Calculated properties

At the DFT-HSE06 level, Li on Ga's site next to P on N's site in wurtzite GaN (space group P63mc) (charge -1, spin 1/2, about C3v symmetry, nucleus: Ga with 4 N at 1.94 to 1.95 Å, 4.72 Å from the atom with the most spin, mean of 6 alike) (remark: the isotropic part lacks core polarization) shows a ⁶⁹Ga isotropic hyperfine coupling of -4.25 MHz and an axial hyperfine coupling constant b of ⁶⁹Ga (with A∥ = a + 2b) of 0.64 MHz.
According to RPBE ΔSCF on r2SCAN+rVV10 geometries, a surface Cu atom (bonded to 8 Cu, and to Cl of the adsorbate; level with the adsorbate-free surface's top heavy atom; one of 4 alike) beside the adsorbed product of the step SiH2Cl2 → SiH2Cl* + Cl* on bare (100)-oriented copper surface (θ = 0.99 nm⁻²) (remark: its lab check passed, but had no case like this; the product may have lower forms) has an EB(Cu 2p3/2) (EF = 0, calibrated to one experimental line) of 932.52 eV and a XPS chemical shift of Cu 2p3/2 from the substrate component of -0.29 eV.
At the harmonic transition-state theory on optB88-vdW//rev-vdW-DF2 level, the SiH3CH3* → CH3* + SiH3* step on Si-terminated tetragonal-phase MoSi2(112) at a CO pre-coverage of 9.7 nm⁻² (supercell area of 1.24 nm²) (remark: the same calculation in rev-vdW-DF2 missed its lab check on clean surfaces' barriers; the surface itself rearranges; the layer rearranges into a lower form than its reference; an adsorbed state may be short-lived; the layer has a lower arrangement that the search missed; the barrier may be too high, as the path starts above the reactants' lowest state; counts from the reactant's rearranged layer; the top may be too high, as its layer is in a higher form than the reactant's; may include a further rebuilding of the surface; only an estimate, as no saddle converged) shows a log10 of the forward rate coefficient in s⁻¹ at 200 °C of -14.2, a log10 of the forward rate coefficient in s⁻¹ at 300 °C of -9.7 and a log10 of the forward rate coefficient in s⁻¹ at 400 °C of -6.5.
According to HSE06 on r2SCAN geometries, an O atom (bonded to 1 Ga and 3 Zn; to 1 Ga and 2 Zn without the defect; 2.04 Å from the defect) at interstitial H (charge -1; as a hydroxyl; nearest metals Ga at 2.5 Å, Zn at 2.6 Å, Zn at 2.8 Å, Zn at 2.8 Å and Ga at 3.1 Å) in amorphous oxide of Ga and Zn in the atomic ratio 1:1 (remark: such values missed their lab check; a learned potential made the glass; metals trap two of the electrons; includes a lasting rearrangement of the glass) has a nuclear quadrupole coupling constant C_Q of ¹⁷O of 6.01 MHz.
According to LAK + Landauer transport, the Σ9 (552)/(-1-12)[1-10] asymmetric tilt grain boundary in bcc Ta (remark: the same calculation in r2SCAN missed its lab check; may depend on the cell's size) has an area-specific resistance of 1.34 fΩ m², an average reflection probability R for electrons incident from the (552) grain of 68.6 %, an average reflection probability R for electrons incident from the (-1-12) grain of 69.0 % and a ballistic Landauer conductance per unit area of 0.5114 ×10¹⁵ S/m².
At the HSE06 on r2SCAN geometries level, Se-substituted AlAs (F-43m, As-site dopant fraction 6.25%, dopant concentration 1.4×10²¹ cm⁻³) (periodically doped with neutral impurities, r2SCAN cell parameters from before doping, excluding SOC) (remark: this method missed its lab check) shows a Fermi energy EF above the valence-band maximum (VBM) of 2.590 eV, an optical effective mass of electrons m*_opt of 0.416 m_0 and a Drude plasma frequency of 2.13 eV.
According to HSE06 at r2SCAN's lattice, a vacancy–H defect pair (v(O)–H(i)) in tetragonal GeO2 (charge +1, C2v symmetry, local vibrational mode: the 2nd highest of 3) (remark: the H fills the vacancy) has a wave number within the harmonic approximation of 994 cm^-1.
At the HSE06 on r2SCAN geometries level, Au_i at the 90° Shockley partial in Si (space group #227) (Burgers vector 1/6⟨112⟩, line along ⟨110⟩, glide plane (111), core structure: glide set, with the double-period reconstruction, one defect per 15.4 Å of line) (remark: not checked against measurements) shows a most stable charge state at the dislocation core with the Fermi level at mid-gap of 1 e, a lowest-formation-energy charge state in the bulk crystal, EF at midgap of 1 e, a charge transition level ε(+1/-1) at the dislocation core, relative to the bulk VBM of 0.83 eV and a charge transition level ε(+1/-1) in the bulk, relative to the VBM of 0.95 eV.
According to r2SCAN+rVV10, a short-circuited V(111)/HfO2(111)/V(111) capacitor with the film in the ferroelectric Pca2_1 phase (6 cation layers thick, bcc V strained to match the film, single domain with abrupt interfaces, polarization relative to cubic fluorite) (remark: not checked against measurements; an electrode reconstructed) has a Pz(film center)/Pz(bulk) of 104 %.
At the rev-vdW-DF2 level, HfH(NH)* → Hf(NH)* + H* on Hf/N-terminated HfN(100) shows a stretched Hf-H bond length in the TS geometry (bond breaking) of 3.95 angstrom, a rigid-slab imaginary frequency at the first-order saddle point, given as a positive number of 178 cm^-1, a net atomic Bader charges summed over the adsorbate in the transition state of -0.76 e and a ZPE correction to the forward barrier of -0.07 eV.
At the DFT-r2SCAN level, a Ga atom (bonded to 4 O; 3.34 Å from the defect) at an O vacancy with one H 2.2 Å away (charge -1; as H on metal; the missing O was bonded to 2 Ga and 1 Zn; the metals nearest to the vacant site are Ga at 1.2 Å, Zn at 1.9 Å, Ga at 2.4 Å, Ga at 2.7 Å and Zn at 3.1 Å) in amorphous oxide of Ga and Zn in the atomic ratio 2:1 (remark: not checked against measurements; a learned potential made the glass; metals trap two of the electrons; without the cell's charged background, about 0.2 eV higher per unit of positive charge; with the core hole its sign may differ) shows an initial-state Ga 1s core-level binding energy shift relative to the Ga average in the defect-free film of 0.24 eV and an initial-state gallium 1s core-electron binding energy minus that of the same atom without the defect of 0.12 eV.
At the DD-PBE0 on HSE06 geometries level, a Te substitutional on O (Te(O)) in baddeleyite-type HfO2 (charge +1, spin 1/2, on the O site with 3 Hf at a mean 2.08 Å, about C1 symmetry, nucleus: O with 4 Hf at 2.17 to 2.26 Å, 2.85 Å from the atom with the most spin) (remark: this charge is never the stable one) shows an a_iso(¹⁷O) of -31.5 MHz, an anisotropic part b of the ¹⁷O hyperfine interaction (A∥ = a_iso + 2b) of -7.99 MHz, a ¹⁷O quadrupole coupling constant of -0.63 MHz and an integrated spin magnetization in the atom's Voronoi volume of 0.061 electrons.